Calculated properties

crystal & system & method & remark & result \\
\hline
amorphous SiO2 with 4.1 F per nm² & etch step (*O)SiF3 + Cl(g) → *O• + SiClF3(g) (Cl• breaking the last Si-O back bond, from the Si side; once the site has reacted with 2 HF), at a site where one Si atom starts bonded to F at 1.56, F at 1.57, F at 1.57, O at 1.60 Å, 1.45 nm² cell & transition-state theory on rev-vdW-DF2//r2SCAN+rVV10 & r2SCAN+rVV10 missed its lab check on barriers; one patch of a glass that a learned potential made; one site of one small amorphous model; semilocal DFT tends to lower or remove radicals' barriers; the products lie above the transition state; the surface is metastable, as it has a lower form & lg(k/s⁻¹) at 25 °C, reactant already adsorbed -9.5; lg(k/s⁻¹) at 250 °C, reactant already adsorbed -0.2; lg(k/s⁻¹) at 600 °C, reactant already adsorbed 4.8 \\
hydroxylated monoclinic HfO2(-111), with 2.3 terminal OH and 2.3 bridging OH per nm² & reaction O-H* + BCl3 → O-BCl2* + HCl (first ligand exchange), 1.31 nm² cell & transition-state theory on rev-vdW-DF2//r2SCAN+rVV10 & r2SCAN+rVV10 missed its lab check on barriers; a higher saddle may lie on the way; other bonds change too; the products lie above the transition state; the saddle may be that of another motion & lg(k/s⁻¹) for passage over the barrier from the adsorbed state at 100 °C 5.3; lg(k/s⁻¹) for passage over the barrier from the adsorbed state at 200 °C 7.2; lg(k/s⁻¹) for passage over the barrier from the adsorbed state at 300 °C 8.5; lg(k/s⁻¹) for passage over the barrier from the adsorbed state at 400 °C 9.4 \\
H:Si(111) surface & reaction Cl(g) + H* → HCl(g) (abstraction by a radical) at a surface Si atom, 1.15 nm² cell & transition-state theory on rev-vdW-DF2//r2SCAN+rVV10 & r2SCAN+rVV10 missed its lab check on barriers; a lower path may exist; a state is metallic, and so sensitive to the k-mesh; other bonds change too; the surface has already gained unpaired spins & lg(k/s⁻¹) for passage over the barrier from the adsorbed state at 400 °C 9.4; lg(k/s⁻¹) for passage over the barrier from the adsorbed state at 600 °C 10.4; lg(k/s⁻¹) for passage over the barrier from the adsorbed state at 800 °C 11.0; lg(k/s⁻¹) for passage over the barrier from the adsorbed state at 1000 °C 11.5 \\
3C-SiC(001) (2×1), H-covered apart from the site & reaction PH2* → PH* + H* (decomposition of an adsorbed fragment; the group's H moves to a surface Si atom that is bonded to its site) at the two atoms of one dimer (Si-PH2 and bare Si), 1.52 nm² cell & transition-state theory on HSE06-D3(BJ)//r2SCAN+rVV10 & r2SCAN+rVV10 missed its lab check on barriers; the reference surface relaxed to a lower form & log10 k (k in s⁻¹) at 1100 °C 9.5; log10 k (k in s⁻¹) at 1350 °C 10.0; log10 k (k in s⁻¹) at 1600 °C 10.5 \\